C1 Hf1 Mo2 N2 (space group No. 107) / MACE-MPA-0 (machine-learned potential) / isotropic shear modulus μ (Hill approximation): 125.3 GPa / isotropic Young's modulus in the Voigt–Reuss–Hill (VRH) scheme: 334.1 GPa / elastic stiffness constant C<sub>11</sub>: 506.9 GPa / elastic stiffness constant C<sub>12</sub>: 318.6 GPa / elastic stiffness constant C<sub>13</sub>: 199.6 GPa / elastic stiffness constant C<sub>33</sub>: 556.4 GPa
Cd3 Hg3 Se5 Te1 (space group No. 156) / PET-OMat-S (machine-learned potential) / isotropic shear modulus μ (Hill approximation): 14.13 GPa / isotropic Young's modulus in the Voigt–Reuss–Hill (VRH) scheme: 37.98 GPa / elastic stiffness constant C<sub>11</sub>: 64.05 GPa / elastic stiffness constant C<sub>12</sub>: 30.34 GPa / elastic stiffness constant C<sub>13</sub>: 26.94 GPa / elastic stiffness constant C<sub>33</sub>: 68.46 GPa
Tl2Ga2S3Te (space group P3m1) / MACE-MPA-0+D3(BJ) (machine-learned potential) / isotropic shear modulus μ (Hill approximation): 14.98 GPa / isotropic Young's modulus in the Voigt–Reuss–Hill (VRH) scheme: 38.50 GPa / elastic stiffness constant C<sub>11</sub>: 62.58 GPa / elastic stiffness constant C<sub>12</sub>: 21.39 GPa / elastic stiffness constant C<sub>13</sub>: 13.83 GPa / elastic stiffness constant C<sub>33</sub>: 49.15 GPa
Sb4 Sn3 Y1 (space group No. 221) / GGA-PBEsol (remark: doubtful) / isotropic shear modulus μ (Hill approximation): 17.94 GPa / isotropic Young's modulus in the Voigt–Reuss–Hill (VRH) scheme: 48.86 GPa / polycrystalline Poisson's ratio ν (Hill average): 0.361
Ge1 Ir1 W1 (space group No. 216) / PET-MAD-S 1.6 (machine-learned potential) / isotropic shear modulus μ (Hill approximation): 40.44 GPa / isotropic Young's modulus in the Voigt–Reuss–Hill (VRH) scheme: 113.9 GPa / elastic stiffness constant C<sub>11</sub>: 241.1 GPa / elastic stiffness constant C<sub>12</sub>: 191.5 GPa / elastic stiffness constant C<sub>44</sub>: 56.14 GPa / polycrystalline Poisson's ratio ν (Hill average): 0.409
CdZnSnSe4 (space group I-4) / PET-MAD-S 1.6 (machine-learned potential) / isotropic shear modulus μ (Hill approximation): 18.80 GPa / isotropic Young's modulus in the Voigt–Reuss–Hill (VRH) scheme: 47.49 GPa / elastic stiffness constant C<sub>11</sub>: 48.20 GPa / elastic stiffness constant C<sub>12</sub>: 25.42 GPa / elastic stiffness constant C<sub>13</sub>: 26.38 GPa / elastic stiffness constant C<sub>33</sub>: 47.79 GPa
ZrTiCl6 (space group Fm-3m) / SevenNet-l3i5 (machine-learned potential) (remark: not the ground state) / isotropic shear modulus μ (Hill approximation): 20.48 GPa / isotropic Young's modulus in the Voigt–Reuss–Hill (VRH) scheme: 52.65 GPa / elastic stiffness constant C<sub>11</sub>: 102.4 GPa / elastic stiffness constant C<sub>12</sub>: 10.20 GPa / elastic stiffness constant C<sub>44</sub>: 11.05 GPa / maximum phonon frequency at Γ (simulation cell): 327.6 cm^-1
ordered SrCaMgAs<sub>0.5</sub>P<sub>1.5</sub> (space group No. 8) / PET-OMat-S+D3(BJ) (machine-learned potential) / isotropic shear modulus μ (Hill approximation): 33.56 GPa / isotropic Young's modulus in the Voigt–Reuss–Hill (VRH) scheme: 81.53 GPa / maximum phonon frequency at Γ (simulation cell): 350.1 cm^-1 / mixing energy relative to SrCaMgP<sub>2</sub> and SrCaMgAs<sub>2</sub> in the Cmc21 structure: 1.256 meV/atom / polycrystalline Poisson's ratio ν (Hill average): 0.215 / longitudinal sound velocity v<sub>l</sub> (polycrystalline): 5.346 km s⁻¹
Ba1 Bi1 Rb1 (space group No. 129) / PET-OMat-S+D3(BJ) (machine-learned potential) / isotropic shear modulus μ (Hill approximation): 6.08 GPa / isotropic Young's modulus in the Voigt–Reuss–Hill (VRH) scheme: 15.93 GPa / elastic stiffness constant C<sub>11</sub>: 22.07 GPa / elastic stiffness constant C<sub>12</sub>: 12.84 GPa / elastic stiffness constant C<sub>13</sub>: 7.61 GPa / elastic stiffness constant C<sub>33</sub>: 25.09 GPa
Ag1 As1 K1 Rb1 (space group No. 11) / GGA-PBEsol / isotropic shear modulus μ (Hill approximation): 10.65 GPa / isotropic Young's modulus in the Voigt–Reuss–Hill (VRH) scheme: 27.44 GPa / maximum phonon frequency at Γ (simulation cell): 225.5 cm^-1 / polycrystalline Poisson's ratio ν (Hill average): 0.288 / longitudinal sound velocity v<sub>l</sub> (polycrystalline): 2.920 km s⁻¹ / transverse elastic wave velocity in the polycrystal: 1.594 km s⁻¹
Ta2 V3 (space group No. 69) / MACE-MPA-0 (machine-learned potential) / isotropic shear modulus μ (Hill approximation): 56.15 GPa / isotropic Young's modulus in the Voigt–Reuss–Hill (VRH) scheme: 153.8 GPa / polycrystalline Poisson's ratio ν (Hill average): 0.369 / longitudinal sound velocity v<sub>l</sub> (polycrystalline): 4.970 km s⁻¹ / transverse elastic wave velocity in the polycrystal: 2.263 km s⁻¹ / Debye temperature Θ<sub>D</sub> from the average sound velocity: 304.0 K
GaBrI2 (space group C2/m) / rVV10 / isotropic shear modulus μ (Hill approximation): 4.06 GPa / isotropic Young's modulus in the Voigt–Reuss–Hill (VRH) scheme: 10.86 GPa / polycrystalline Poisson's ratio ν (Hill average): 0.338
Al2 As5 B1 Ga2 (space group No. 160) / GGA-PBEsol / isotropic shear modulus μ (Hill approximation): 44.20 GPa / isotropic Young's modulus in the Voigt–Reuss–Hill (VRH) scheme: 111.3 GPa / elastic stiffness constant C<sub>11</sub>: 136.6 GPa / elastic stiffness constant C<sub>12</sub>: 47.53 GPa / elastic stiffness constant C<sub>13</sub>: 39.76 GPa / elastic stiffness constant C<sub>33</sub>: 167.8 GPa
RbLaO2 (space group R3m) / GGA-PBEsol / isotropic shear modulus μ (Hill approximation): 21.70 GPa / isotropic Young's modulus in the Voigt–Reuss–Hill (VRH) scheme: 58.77 GPa / elastic stiffness constant C<sub>11</sub>: 154.4 GPa / elastic stiffness constant C<sub>12</sub>: 56.27 GPa / elastic stiffness constant C<sub>13</sub>: 22.32 GPa
C2 Ga2 Nb1 Zr3 (space group No. 156) / PET-OMat-S (machine-learned potential) / isotropic shear modulus μ (Hill approximation): 83.19 GPa / isotropic Young's modulus in the Voigt–Reuss–Hill (VRH) scheme: 205.3 GPa / elastic stiffness constant C<sub>11</sub>: 247.7 GPa / elastic stiffness constant C<sub>12</sub>: 79.37 GPa / elastic stiffness constant C<sub>13</sub>: 75.44 GPa / elastic stiffness constant C<sub>33</sub>: 207.0 GPa
In1 S2 Sc1 (space group No. 160) / GGA-PBEsol / isotropic shear modulus μ (Hill approximation): 29.34 GPa / isotropic Young's modulus in the Voigt–Reuss–Hill (VRH) scheme: 74.16 GPa / elastic stiffness constant C<sub>11</sub>: 92.39 GPa / elastic stiffness constant C<sub>12</sub>: 28.69 GPa / elastic stiffness constant C<sub>13</sub>: 28.44 GPa / elastic stiffness constant C<sub>33</sub>: 117.4 GPa